DFT results

- α-Fe, substitutional Ni atom, 1-in-32 replacement: PBEsol substitutional energy 0.33 eV
- W₂B (space group #140), W-site vanadium, 1-in-16 replacement: SevenNet-0 (machine-learned potential) substitutional energy -0.44 eV
- 1T-TiSe2 (space group P-3m1), Sc substituting for Ti, under -3.6% of biaxial strain in the (0001) plane, 1 in 9: PBE+D3(BJ) substitutional energy -0.17 eV
- Al₂AsP (space group #156), Al-site In (site 5 of 6), 1-in-18 replacement: LDA substitutional energy 0.70 eV
- TaSi3C2Ge2 (space group Cm), Al substituting for Si (site 1 of 3), 1 in 9: PBEsol substitutional energy 0.13 eV
- TiMoN₂ (space group #187), Ti-site Bi, 1-in-9 replacement: PET-OMAD-S (machine-learned potential) substitutional energy 7.55 eV
- GaAlSbBi (space group #160), Sb-site Si, 1-in-7 replacement: PBE (remark: doubtful) substitutional energy 0.87 eV
- Ge₃Si₃N₈ (space group #146), N-site O (next to 3 Si), 1-in-16 replacement: PBEsol substitutional energy 0.49 eV
- fcc Ag, substitutional Li atom, 1-in-27 replacement: PBEsol (remark: doubtful) substitutional energy -0.55 eV
- CSi7 (space group R3), Sb substituting for Si (site 2 of 3), 1 in 28: SevenNet-0 (machine-learned potential) substitutional energy 1.02 eV
- InGaAlAs₃ (space group #156), In-site Si, 1-in-4 replacement: PBEsol (remark: doubtful) substitutional energy 0.78 eV
- Ta2O5 (space group Cmmm), Mo substituting for Ta, 1 in 8: vdW-DF2 (remark: doubtful: it includes the strain energy of another functional's geometry) substitutional energy 3.87 eV